Simulation summary

## low-density a-InGaZnO$_4$ (ρ = 4.75 g/cm³), Zn atom (bonded to 4 O; 3.69 Å from the defect) at an O vacancy holding two H (charge +2; as one H on metal and a hydroxyl; the missing O was bonded to 1 In and 3 Zn; nearest metals Zn at 1.9 Å, In at 1.9 Å, Zn at 2.0 Å, Zn at 3.1 Å and Zn at 3.2 Å)
HSE06 on r2SCAN geometries results
remark: such values missed their lab check; a learned potential made the glass
quadrupole coupling C_Q of ⁶⁷Zn: 38.9 MHz